Calculated properties

HSE predicts that Sc substituting for Ca in CaF2 [Pnma] (1 in 8) (remark: doubtful: it includes the strain energy of another functional's geometry) has a substitutional energy of 1.99 eV.
r²SCAN gives PtAuAg2 [Pmm2] a mean atomic volume of 16.7 A^3/atom.
HSE predicts that HfMoS2TeSe [Imm2, orthorhombic] has a computed Eg of 0.00 eV.
AM05 predicts that the point defect V_{Ca}^{0} in Ca3Mg4 [P63/m, hexagonal] (28-atom supercell, Mg-rich conditions) (remark: doubtful: it includes the strain energy of another functional's geometry) has a formation enthalpy of 0.97 eV.
GGA-PBEsol predicts that ordered Mg0.4Zn0.6S0.2Se0.8 [Cm, monoclinic] has a lowest zone-centre optic mode frequency (negative when imaginary) of 46.14 cm^-1.
GGA-PBEsol predicts that the point defect V_{Lu}^{0} in LuAlO3 [Imma, orthorhombic] (calculated in a cell of 40 atoms) has a net spin magnetization integrated over the cell of 2.967 μ_B and a largest local magnetic moment (spin contribution) of 0.524 μ_B.
r²SCAN+rVV10 predicts that a (110)-oriented CaY2Ru surface [P4/mmm, tetragonal] (slab thickness = 7.2 Å) has a specific surface energy of 1.12 J m-2.
HSE gives the point defect V_{Rh}^{0} (site 1 of 3) in SrLa2Rh9 [R-3m, rhombohedral] (pure-element reservoirs, 36-atom supercell) (remark: doubtful: it includes the strain energy of another functional's geometry) a formation enthalpy of 1.83 eV.